DFT results

r²SCAN+rVV10 predicts that the reaction Ru(tmm)(CO)3 → Ru(tmm)(CO)2* + CO (Ru(tmm)(CO)3 = tricarbonyl(trimethylenemethane)ruthenium) on a-MoO3 with 4.1 OH/nm² (Mo native oxide model) (1.46 nm² cell) (remark: this method missed its lab check on barriers; an approximate top, which may be no true saddle; its electronic state is in doubt; one patch of a glass that a learned potential made) has an activation barrier (from the adsorbed state) of 1.56 eV and a transition-state energy (relative to the separated reactants) of 0.79 eV.
optB88-vdW//r²SCAN+rVV10 predicts that the reaction [C4H9S]* + GaCl3 → Cl* + [C4H9S]GaCl2 at a full inhibitor layer of butanethiol (bound by BuSH → C4H9S* + ½ H2; 5.6 per nm²), less one molecule per cell, on TiN(100) (clean surface) (1.78 nm² cell) (remark: not checked against measurements; in the adsorbed product the ligand only bridges to the surface; the reference layer relaxed to a lower form) has a reaction energy (from the separated reactants to the adsorbed products) of -1.20 eV.
transition-state theory on optB88-vdW//r²SCAN+rVV10 gives the reaction HfCp2Me2 → C12H15Hf* + H* (by C-H scission; HfCp2Me2 = bis(cyclopentadienyl)dimethylhafnium) at a full inhibitor layer of (dimethylamino)trimethylsilane (bound by SiMe3(NMe2) → SiC5H14N* + ½ H2; 1.9 per nm²) on bare (0001) face of ruthenium (1.57 nm² cell, gas at 10 Pa) (remark: not checked against measurements; the inhibitors move aside, over an unknown barrier; with estimated vibrations) a Arrhenius activation energy of the reaction from the adsorbed state (250 °C) of 0.42 eV, a log10 of the rate constant of the reaction from the adsorbed state in s⁻¹ (250 °C) of 6.5, a log10 of the reverse rate constant in s⁻¹ (250 °C) of 4.6 and a log10 of the reaction probability per collision (250 °C) of -5.1.
r²SCAN+rVV10 gives the reaction Mo(PhEt)2 → Mo(PhEt)* + PhEt (Mo(PhEt)2 = bis(ethylbenzene)molybdenum) on a-SiO2 surface covered with fluorine at 4.1 atoms/nm² (1.45 nm² cell) (remark: one patch of a glass that a learned potential made; the slab has a lower form) a length of the new Mo-F bond in the product of 2.39 Å.
transition-state theory on rev-vdW-DF2//r²SCAN+rVV10 gives the reaction O-[C3H9Si]* + Y(MeCp)3 → O-Y(MeCp)2* + [C3H9Si]MeCp (Y(MeCp)3 = tris(methylcyclopentadienyl)yttrium) at a full inhibitor layer of (dimethylamino)trimethylsilane (bound by SiMe3(NMe2) + H* → SiC3H9* + C2H7N; 2.5 per nm²) on amorphous HfO2 with 6.7×10¹⁴ OH/cm² (1.19 nm² cell, gas at 10 Pa) (remark: not checked against measurements; from a constrained structure, not a true saddle; one patch of a glass that a learned potential made; with estimated vibrations) a log10 of the rate constant of the reaction from the adsorbed state in s⁻¹ (250 °C) of -24.7.
transition-state theory on rev-vdW-DF2//r²SCAN+rVV10 gives the reaction [C6H5N]H* + Ru(EtCp)2 → [C6H5N]Ru(EtCp)* + EtCpH (Ru(EtCp)2 = bis(ethylcyclopentadienyl)ruthenium) at a full inhibitor layer of aniline (bound by aniline → C6H6N* + ½ H2; 2.7 per nm²) on bare W(110) (1.48 nm² cell, gas at 10 Pa) (remark: not checked against measurements; an upper limit; assumes that the by-product leaves freely; the final products' energy is unknown; with estimated vibrations) a log10 of the net rate per site in s⁻¹, ignoring competing reactions (150 °C) of -28.8, a log10 of the net rate per site in s⁻¹, ignoring competing reactions (250 °C) of -23.7 and a log10 of the net rate per site in s⁻¹, ignoring competing reactions (350 °C) of -20.1.
optB88-vdW//r²SCAN+rVV10 predicts that tricarbonyl(trimethylenemethane)ruthenium adsorbed on a full inhibitor layer of (dimethylamino)trimethylsilane (bound by SiMe3(NMe2) + H* → SiC3H9* + C2H7N; 2.8 per nm²) on wurtzite CoO(0001) with 5.7 bridging OH per nm² (a model of native cobalt oxide) (1.40 nm² cell) (remark: not checked against measurements; this method nearly closes the oxide's gap) has a molecular adsorption energy (negative if bound) of -0.50 eV.
rev-vdW-DF2//r²SCAN+rVV10 predicts that the reaction [C8H17O3P]H* + HfCl4 → [C8H17O3P]HfCl3* + HCl at a full inhibitor layer of octylphosphonic acid (bound by OctPO3H2 → PC8H18O3* + ½ H2; 5.4 per nm²), less one molecule per cell, on bare (111) face of copper (1.48 nm² cell) (remark: not checked against measurements; the reference layer relaxed to a lower form; the top may be a constrained point on the way into the layer) has a transition-state energy (relative to the separated reactants) of 0.86 eV.
rev-vdW-DF2//r²SCAN+rVV10 predicts that the reaction AlCl3 → AlCl* + Cl* + Cl* at a full inhibitor layer of (dimethylamino)trimethylsilane (bound by SiMe3(NMe2) → SiC5H14N* + ½ H2; 2.0 per nm²) on bare (110) face of molybdenum (1.54 nm² cell) (remark: not checked against measurements; a higher saddle may lie on the way; the inhibitors move aside, over an unknown barrier) has a transition-state energy (relative to the separated reactants) of -1.96 eV and an activation barrier (from the adsorbed state) of 0.03 eV.
transition-state theory on rev-vdW-DF2//r²SCAN+rVV10 gives the reaction MoO2Cl2 → MoOCl2* + O* at a full inhibitor layer of butanethiol (bound by BuSH → C4H9S* + ½ H2; 7.0 per nm²), less one molecule per cell, on bare (111) face of rhodium (0.99 nm² cell, gas at 10 Pa) (remark: not checked against measurements; an unconfirmed saddle; its electronic state is in doubt; r2SCAN+rVV10's magnetism here may be an artefact; the product can fall back, so it assumes a further step that takes 1 s; the reference layer relaxed to a lower form; with estimated vibrations) a log10 of the net rate per site in s⁻¹, ignoring competing reactions (250 °C) of -23.5, a log10 of the net rate per site in s⁻¹, ignoring competing reactions (400 °C) of -21.2 and a log10 of the net rate per site in s⁻¹, ignoring competing reactions (550 °C) of -19.7.
r²SCAN+rVV10 predicts that the reaction C2H5O* + H2 → EtOH + H* at a full inhibitor layer of ethanol (bound by EtOH → C2H5O* + ½ H2; 5.4 per nm²) on bare Co(0001) (1.47 nm² cell) (remark: this method missed its lab check on layers' densities and losses) has a transition-state energy (relative to the separated reactants) of 0.52 eV, a reaction energy (from the separated reactants to the adsorbed products) of -0.41 eV, a reaction energy (from the separated reactants to the separated products) of 0.18 eV and a desorption energy of the gaseous product of 0.59 eV.
r²SCAN+rVV10 predicts that H2 adsorbed on amorphous Ta2O5 with 4.7 OH per nm², carrying the product of O-H* + Mo(NMe2)4 → O-Mo(NMe2)3* + HNMe2 (with further changes of bonds) (1.27 nm² cell) (remark: one patch of a glass that a learned potential made; the precursor's own reaction is doubtful; the slab has a lower form) has a change in the cell's dipole moment on adsorption (positive if its positive end points outward) of 0.05 e Å, a zero-point correction to the adsorption energy of 0.07 eV and a harmonic entropy of adsorption (250 °C, 1 bar) of -86 J/(mol K).